| compound | theory | remark | energy of the proposed path's top above the adsorbed reactant [eV] |
|---|---|---|---|
| surface reaction Ru(cyclo[C(CH2CH3)CCHCHCH])_ads → Ru_ads + cyclo[C(CH2CH3)CCHCHCH]_ads on Ru(10-15) | RPBE//rev-vdW-DF2 | no saddle, and the path may rise further | 0.53 |